Computed values

According to r2SCAN, a pair made of a Ga-on-As antisite and Ga-site Mg in zincblende GaAs (charge +3, atom: Ga with 3 As at 2.40 to 2.49 Å and 1 Mg at 2.77 Å, 2.7 Å from the defect) has a net Bader charge on Ga in the ground state of 0.30 e and a Bader charge difference Δq of Ga (defective minus pristine crystal) of -0.37 e.